## cubic AlZr3(111) slab (Pm-3m), 5.1 Å thin film
DFT (PBE) results
density of states within about 0.2 eV of the Fermi level: 2.008 states/eV per atom

## In2GaAl3P3As3 (Cm), (010) surface, 6.1 Å film
DFT (PBEsol) results
electron affinity: 4.8 eV

## tetragonal ZrHf3O8 (P-4m2), Ta_Zr center, 1 of 4 replaced
DFT (PBE) results
lattice constant a: 3.596 Å
lattice constant c: 10.46 Å
mean distance from the doped site to its 4 nearest neighbours: 2.005 Å
change in volume per atom: -0.278 %

## rock-salt HfN (Fm-3m)
revPBE results
density of states within about 0.4 eV of the Fermi level: 0.316 states/eV per atom

## trigonal NiPt2 (P-3m1)
DFT (PBEsol) results
net moment: 0.5 μB per atom

## rhombohedral VZrC2(11-20) slab (R-3m), 7.8 Å thin film
DFT (PBEsol) results
work function: 3.7 eV

## Cd2SSe (P3m1)
HSE06 hybrid DFT results
computed band gap: 1.7 eV

## Na3As-type trirubidium antimonide(0001) slab, 22.3 Å thin film
DFT (PBEsol) results
surface energy: 0.2 J/m²

## La2Ni2I (P-6m2)
MACE-MPA-0 (machine-learned potential) results
volume: 27 Å³ per atom

## trigonal Sn3CuAu2 (P-31m), Ga_Au center (site 1 of 3), 8.33% Ga-doped
revPBE+D3(BJ) results
density of states within about 0.4 eV of the Fermi level: 0.361 states/eV per atom

## barium monosulfide, thin film exposing the (110) face, thickness ≈ 11 Å
DFT (PBE) results
electron affinity: 2.1 eV

## hexagonal boron nitride (P-6m2), isolated sheet, N = 2 layers
PBE0@PBE results
remark: doubtful
ionization potential: 7.1 eV

## tetragonal In2Ba3O6 (I4/mmm), F_O center (next to 1 In), 16.7% F-doped
DFT (PBE) results
remark: doubtful
net spin moment of the cell: 0.444 μB
largest spin moment on one atom: 0.252 μB

## kotulskite (palladium monotelluride) (P63/mmc), (11-20) slab, 4.2 Å thin film
DFT (PBE) results
work function: 4.3 eV

## orthorhombic Co2Ir (Immm), neutral V_Co center, (010) biaxial strain ε = +4.5%, 24-atom cell, Co-rich limit
DFT (PBE) results
defect formation energy: 1.6 eV

## monoclinic InScN2 (C2/m)
DFT (PBEsol) results
mean electron mass: 0.44 electron masses